First-principles data

N(CH3)3* on Rh(111) by detailed balance with unit sticking on optB88-vdW//rev-vdW-DF2 (remark: the same calculation in rev-vdW-DF2 missed its lab check on binding energies) → log10 of the desorption rate constant in s⁻¹ (200 °C) 2.8, log10 of the desorption rate constant in s⁻¹ (300 °C) 5.3, log10 of the desorption rate constant in s⁻¹ (400 °C) 6.9
CF3CHO* on Ir(211) by detailed balance with unit sticking on optB88-vdW//rev-vdW-DF2 (remark: the same calculation in rev-vdW-DF2 missed its lab check on binding energies) → log10 of the desorption rate constant in s⁻¹ (200 °C) -1.7, log10 of the desorption rate constant in s⁻¹ (300 °C) 1.7, log10 of the desorption rate constant in s⁻¹ (400 °C) 4.0
(CH3)2NNH2 adsorbed on (10-11)-oriented ε-TaN terminated by nitrogen atoms by detailed balance with unit sticking on RPBE//rev-vdW-DF2 (remark: the same calculation in rev-vdW-DF2 missed its lab check on binding energies) → log10 of the desorption rate constant in s⁻¹ (200 °C) 9.3, log10 of the desorption rate constant in s⁻¹ (300 °C) 10.8, log10 of the desorption rate constant in s⁻¹ (400 °C) 11.8
cyclic surface species [C(C(CH2)(CH3))CHCHC(CH3)CHCH] on Ru(10-15) by detailed balance with unit sticking on rev-vdW-DF2 (remark: this method missed its lab check on binding energies) → log10 of the desorption rate constant in s⁻¹ (200 °C) -22.7, log10 of the desorption rate constant in s⁻¹ (300 °C) -15.3, log10 of the desorption rate constant in s⁻¹ (400 °C) -10.1
cyclic CH2CH2CH2CH2CH2 adsorbed on the Si-terminated TiSi(210) surface (lattice parameters b < c < a) by detailed balance with unit sticking on rev-vdW-DF2 (remark: this method missed its lab check on binding energies) → log10 of the desorption rate constant in s⁻¹ (200 °C) 10.5, log10 of the desorption rate constant in s⁻¹ (300 °C) 11.4, log10 of the desorption rate constant in s⁻¹ (400 °C) 12.0
AlI3 adsorbate on the Al/Ni-terminated NiAl(110) facet by detailed balance with unit sticking on RPBE//rev-vdW-DF2 (remark: the same calculation in rev-vdW-DF2 missed its lab check on binding energies) → log10 of the desorption rate constant in s⁻¹ (200 °C) 8.8, log10 of the desorption rate constant in s⁻¹ (300 °C) 10.2, log10 of the desorption rate constant in s⁻¹ (400 °C) 11.1
SiH3N(CH3)2 adsorbed on Si-terminated TaSi2(10-12) by detailed balance with unit sticking on rev-vdW-DF2 (remark: this method missed its lab check on binding energies; some starts fell apart, so it may be short-lived) → log10 of the desorption rate constant in s⁻¹ (200 °C) 2.0, log10 of the desorption rate constant in s⁻¹ (300 °C) 4.9, log10 of the desorption rate constant in s⁻¹ (400 °C) 7.0
adsorbed HfCl3 on the silicon-terminated (210) surface of HfSi (indexed with b < c < a) by detailed balance with unit sticking on optB88-vdW//rev-vdW-DF2 (remark: the same calculation in rev-vdW-DF2 missed its lab check on binding energies) → log10 of the desorption rate constant in s⁻¹ (200 °C) -22.3, log10 of the desorption rate constant in s⁻¹ (300 °C) -15.3, log10 of the desorption rate constant in s⁻¹ (400 °C) -10.5
C(CHCH2)CHCHCHCHCH ring adsorbed on Mo(110) by detailed balance with unit sticking on RPBE//rev-vdW-DF2 (remark: the same calculation in rev-vdW-DF2 missed its lab check on binding energies) → log10 of the desorption rate constant in s⁻¹ (200 °C) -0.9, log10 of the desorption rate constant in s⁻¹ (300 °C) 2.7, log10 of the desorption rate constant in s⁻¹ (400 °C) 5.2
atomic Cl adsorbed on Mo/N-terminated β-Mo2N(001) by detailed balance with unit sticking on rev-vdW-DF2 (remark: this method missed its lab check on binding energies) → log10 of the desorption rate constant in s⁻¹ (200 °C) -30.5, log10 of the desorption rate constant in s⁻¹ (300 °C) -22.7, log10 of the desorption rate constant in s⁻¹ (400 °C) -17.3
CO* on Co(0001) by detailed balance with unit sticking on rev-vdW-DF2 (remark: this method missed its lab check on binding energies) → log10 of the desorption rate constant in s⁻¹ (200 °C) -2.8, log10 of the desorption rate constant in s⁻¹ (300 °C) 0.4, log10 of the desorption rate constant in s⁻¹ (400 °C) 2.6
SiF2I2 on Si-terminated CoSi2(111) by detailed balance with unit sticking on optB88-vdW//rev-vdW-DF2 (remark: the same calculation in rev-vdW-DF2 missed its lab check on binding energies) → log10 of the desorption rate constant in s⁻¹ (200 °C) 11.4, log10 of the desorption rate constant in s⁻¹ (300 °C) 12.3, log10 of the desorption rate constant in s⁻¹ (400 °C) 12.9
AlH3 adsorbed on W(110) by detailed balance with unit sticking on optB88-vdW//rev-vdW-DF2 (remark: the same calculation in rev-vdW-DF2 missed its lab check on binding energies) → log10 of the desorption rate constant in s⁻¹ (200 °C) -18.8, log10 of the desorption rate constant in s⁻¹ (300 °C) -12.8, log10 of the desorption rate constant in s⁻¹ (400 °C) -8.6
atomic F adsorbed on Al-terminated γ-TiAl(110) by detailed balance with unit sticking on RPBE//rev-vdW-DF2 (remark: the same calculation in rev-vdW-DF2 missed its lab check on binding energies) → log10 of the desorption rate constant in s⁻¹ (200 °C) -36.7, log10 of the desorption rate constant in s⁻¹ (300 °C) -27.8, log10 of the desorption rate constant in s⁻¹ (400 °C) -21.5
CH3I adsorbate on the Al/Rh-terminated RhAl(110) facet by detailed balance with unit sticking on optB88-vdW//rev-vdW-DF2 (remark: the same calculation in rev-vdW-DF2 missed its lab check on binding energies) → log10 of the desorption rate constant in s⁻¹ (200 °C) 6.1, log10 of the desorption rate constant in s⁻¹ (300 °C) 7.6, log10 of the desorption rate constant in s⁻¹ (400 °C) 8.7
NH3 adsorbed on C54-TiSi2(111) with Si termination by detailed balance with unit sticking on optB88-vdW//rev-vdW-DF2 (remark: the same calculation in rev-vdW-DF2 missed its lab check on binding energies) → log10 of the desorption rate constant in s⁻¹ (200 °C) 9.6, log10 of the desorption rate constant in s⁻¹ (300 °C) 10.7, log10 of the desorption rate constant in s⁻¹ (400 °C) 11.4
SiCl2F2 adsorption on Ru/Si-terminated CsCl-type RuSi(110) by detailed balance with unit sticking on rev-vdW-DF2 (remark: this method missed its lab check on binding energies) → log10 of the desorption rate constant in s⁻¹ (200 °C) 13.1, log10 of the desorption rate constant in s⁻¹ (300 °C) 13.5, log10 of the desorption rate constant in s⁻¹ (400 °C) 13.7
CH3 adsorbed on Cu(111) by detailed balance with unit sticking on r2SCAN+rVV10//rev-vdW-DF2 (remark: the same calculation in rev-vdW-DF2 missed its lab check on binding energies) → log10 of the desorption rate constant in s⁻¹ (200 °C) -0.9, log10 of the desorption rate constant in s⁻¹ (300 °C) 2.0, log10 of the desorption rate constant in s⁻¹ (400 °C) 4.1
MoO2 adsorbed on Si-terminated hexagonal MoSi2(10-11) by detailed balance with unit sticking on r2SCAN+rVV10//rev-vdW-DF2 (remark: the same calculation in rev-vdW-DF2 missed its lab check on binding energies) → log10 of the desorption rate constant in s⁻¹ (200 °C) -46.5, log10 of the desorption rate constant in s⁻¹ (300 °C) -35.1, log10 of the desorption rate constant in s⁻¹ (400 °C) -27.1
AlH2(CH3) on Al-terminated Al3Ti(110) by detailed balance with unit sticking on optB88-vdW//rev-vdW-DF2 (remark: the same calculation in rev-vdW-DF2 missed its lab check on binding energies) → log10 of the desorption rate constant in s⁻¹ (200 °C) -1.9, log10 of the desorption rate constant in s⁻¹ (300 °C) 1.4, log10 of the desorption rate constant in s⁻¹ (400 °C) 3.8
CH2CNH adsorbed on Si-terminated NiSi2(111) by detailed balance with unit sticking on r2SCAN+rVV10//rev-vdW-DF2 (remark: the same calculation in rev-vdW-DF2 missed its lab check on binding energies) → log10 of the desorption rate constant in s⁻¹ (200 °C) -4.6, log10 of the desorption rate constant in s⁻¹ (300 °C) -0.6, log10 of the desorption rate constant in s⁻¹ (400 °C) 2.3
CH3NC(CH3)NCH2 adsorbate on the Co/Si-terminated CoSi(100) facet by detailed balance with unit sticking on optB88-vdW//rev-vdW-DF2 (remark: the same calculation in rev-vdW-DF2 missed its lab check on binding energies) → log10 of the desorption rate constant in s⁻¹ (200 °C) -13.1, log10 of the desorption rate constant in s⁻¹ (300 °C) -7.4, log10 of the desorption rate constant in s⁻¹ (400 °C) -3.5
SiClI3/IrSi(011), Si-terminated, axes b < a < c by detailed balance with unit sticking on rev-vdW-DF2 (remark: this method missed its lab check on binding energies; some starts fell apart, so it may be short-lived) → log10 of the desorption rate constant in s⁻¹ (200 °C) 8.2, log10 of the desorption rate constant in s⁻¹ (300 °C) 9.7, log10 of the desorption rate constant in s⁻¹ (400 °C) 10.7
CH2NH adsorbed on Al-terminated Al3Ta(110) by detailed balance with unit sticking on r2SCAN+rVV10//rev-vdW-DF2 (remark: the same calculation in rev-vdW-DF2 missed its lab check on binding energies) → log10 of the desorption rate constant in s⁻¹ (200 °C) 0.8, log10 of the desorption rate constant in s⁻¹ (300 °C) 3.8, log10 of the desorption rate constant in s⁻¹ (400 °C) 5.8
Al(N(CH3)2)2Cp adsorbed on Al/Co-terminated CoAl(110) by detailed balance with unit sticking on rev-vdW-DF2 (remark: this method missed its lab check on binding energies; the program warned about an electronic state) → log10 of the desorption rate constant in s⁻¹ (200 °C) -15.0, log10 of the desorption rate constant in s⁻¹ (300 °C) -8.7, log10 of the desorption rate constant in s⁻¹ (400 °C) -4.2
W(CO)6* on Si-terminated t-WSi2(112) by detailed balance with unit sticking on rev-vdW-DF2 (remark: this method missed its lab check on binding energies) → log10 of the desorption rate constant in s⁻¹ (200 °C) 10.9, log10 of the desorption rate constant in s⁻¹ (300 °C) 12.1, log10 of the desorption rate constant in s⁻¹ (400 °C) 13.0
ScI3 adsorbate on the Al/Sc-terminated Al3Sc(111) facet by detailed balance with unit sticking on RPBE//rev-vdW-DF2 (remark: the same calculation in rev-vdW-DF2 missed its lab check on binding energies) → log10 of the desorption rate constant in s⁻¹ (200 °C) -4.9, log10 of the desorption rate constant in s⁻¹ (300 °C) -1.0, log10 of the desorption rate constant in s⁻¹ (400 °C) 1.7
Al(hfac)I2 adsorbed on Al-terminated θ-CuAl2(001), hfac: hexafluoroacetylacetonate by detailed balance with unit sticking on RPBE//rev-vdW-DF2 (remark: the same calculation in rev-vdW-DF2 missed its lab check on binding energies; an adsorbate has partly split; some starts fell apart, so it may be short-lived) → log10 of the desorption rate constant in s⁻¹ (200 °C) 8.3, log10 of the desorption rate constant in s⁻¹ (300 °C) 10.2, log10 of the desorption rate constant in s⁻¹ (400 °C) 11.4
CH2NH adsorbate on the Al/Ir-terminated IrAl(110) facet by detailed balance with unit sticking on rev-vdW-DF2 (remark: this method missed its lab check on binding energies) → log10 of the desorption rate constant in s⁻¹ (200 °C) 1.2, log10 of the desorption rate constant in s⁻¹ (300 °C) 4.1, log10 of the desorption rate constant in s⁻¹ (400 °C) 6.1
PtF2/PtSi(011), Si-terminated, axes b < a < c by detailed balance with unit sticking on RPBE//rev-vdW-DF2 (remark: the same calculation in rev-vdW-DF2 missed its lab check on binding energies; some starts fell apart, so it may be short-lived) → log10 of the desorption rate constant in s⁻¹ (200 °C) -12.6, log10 of the desorption rate constant in s⁻¹ (300 °C) -7.7, log10 of the desorption rate constant in s⁻¹ (400 °C) -4.3
cod adsorbed on Pt(111), cod: 1,5-cyclooctadiene by detailed balance with unit sticking on rev-vdW-DF2 (remark: this method missed its lab check on binding energies) → log10 of the desorption rate constant in s⁻¹ (200 °C) -3.9, log10 of the desorption rate constant in s⁻¹ (300 °C) 0.2, log10 of the desorption rate constant in s⁻¹ (400 °C) 3.0
SiI3OH on Si-terminated Mo3Si(110) by detailed balance with unit sticking on r2SCAN+rVV10//rev-vdW-DF2 (remark: the same calculation in rev-vdW-DF2 missed its lab check on binding energies) → log10 of the desorption rate constant in s⁻¹ (200 °C) -5.4, log10 of the desorption rate constant in s⁻¹ (300 °C) -1.3, log10 of the desorption rate constant in s⁻¹ (400 °C) 1.5